According to rev-vdW-DF2, adsorbed layer of Br atoms on Hf/N-terminated HfN(100) (periodic surface cell of 1.03 square nanometres) (remark: lies above a mixture of thinner and denser layers in rev-vdW-DF2; the program warned about an electronic state) has a work function Φ at 6.8 nm⁻² of 5.38 eV and a layer-averaged Bader charge of the adsorbates at a surface density of 6.8 nm⁻² of -0.56 e.

At the LC-ωPBE-D3(BJ)/SMD//B3LYP-D4 level, Ge–O bond cleavage in GeH2(GeH3)–OH (germanium cluster model) by H3PO4 in aqueous solution (microsolvated by 3 extra waters, 1 mol/L etchant, associative route) (remark: this method missed its lab check; the change with temperature is unreliable) shows a decadic logarithm of the Eyring–Polanyi rate per bond in s⁻¹ at 80 °C with etchant at 1 mol dm⁻³ of 4.5 and a decadic logarithm of the Eyring–Polanyi rate per bond in s⁻¹ at 160 °C with etchant at 1 mol dm⁻³ of 4.3.